Simulation summary

crystal, symmetry, method, enthalpy of formation [eV/atom]
PrAlSi, I41md, DFT (r2SCAN), -0.73
TaV2SbO10, P21/c, r²SCAN+rVV10, -2.43
Rh4Al3Ge, Im-3m, DFT (r2SCAN), -0.91
Ba2PtGe3, P6/mmm, DFT (r2SCAN), -0.81